monoclinic Ba₆Pb₂Ti₃SnO₁₈ (Cm) was studied in r2SCAN meta-GGA, where its ΔEf equals -2.73 eV/atom.

Within r2SCAN meta-GGA, spinel ZnCr2S4 (Fd-3m) is found to have a ΔEf of -1.07 eV/atom.

trigonal MoGaAl intermetallic (P3₂12) was studied in r2SCAN meta-GGA, where its ΔEf equals -0.15 eV/atom.

triclinic ordered In₀.₂₅Ga₁.₇₅O₃ (P1̄) was studied in r2SCANh, where its ΔEf equals -2.07 eV/atom.

rhombohedral thallium erbium zinc sulfide TlErZnS₃ (R3̄m) was studied in r2SCAN+rVV10, where its ΔEf equals -1.45 eV/atom.

cubic silver magnesium scandium sulfide AgMg₆ScS₈ (Fm3̄m) was studied in HSE06 hybrid DFT, where its ΔEf equals -1.52 eV/atom.

Within r2SCAN meta-GGA, monoclinic Cs₃KLi₂(PO₄)₂ (P2₁/m) is found to have a ΔEf of -2.44 eV/atom.

cubic Ba₂ZnTeO₆ (Fm3̄m) was studied in r2SCAN+rVV10, where its ΔEf equals -2.29 eV/atom.